Simulation summary

## otherwise H-terminated InN(0001)-(2×2) with N adatoms, reaction SiH3* + H* → SiH4(g) (recombinative desorption) at an adatom and the nearest rest atom (N-SiH3 and In-H), 1.30 nm² cell
HSE06-D3(BJ)//r2SCAN+rVV10 results
remark: r2SCAN+rVV10 missed its lab check on barriers; the reference surface relaxed to a lower form
barrier height: 2.95 eV
reverse barrier from the adsorbed products: -0.01 eV

## AlTi2C [P63/mmc, no. 194], Mg_{Ti} defect
RPBE on r2SCAN geometries results
remark: not checked against measurements
solution energy of Mg relative to bulk Mg and bulk Ti: 2.43 eV

## SiH2I2* → SiH2I* + I* step on RhSi(011) with Si termination, MnP prototype, axes b < a < c, and 8.8 Cl per nm² preadsorbed, 1.58 nm² cell
harmonic transition-state theory on optB88-vdW//rev-vdW-DF2 results
remark: the same calculation in rev-vdW-DF2 missed its lab check on clean surfaces' barriers; a lower path may have been missed; any barrier to entering the layer is left out
log10 of the probability of reaction per impinging gas molecule at 300 °C, provided the layer does not block it: -8.1

## reaction Ru(acac)3* → Ru(CH3C(O)CHC(CH2)O)(acac)2* + H* on Ru(10-15) precovered with 5.9 O per nm², 1.69 nm² cell, acac: acetylacetonate
harmonic transition-state theory on r2SCAN+rVV10//rev-vdW-DF2 results
remark: the same calculation in rev-vdW-DF2 missed its lab check on clean surfaces' barriers; the layer rearranges into a higher form than its reference, and a lower one may exist; the search may have missed a lower arrangement of the layer; may be too fast, as any rise to the separated fragments isn't counted
200 °C forward rate constant, log10(k/s⁻¹): 9.8
300 °C forward rate constant, log10(k/s⁻¹): 10.2
400 °C forward rate constant, log10(k/s⁻¹): 10.4
log10 of the probability of reaction per impinging gas molecule at 300 °C, provided the layer does not block it: 0.0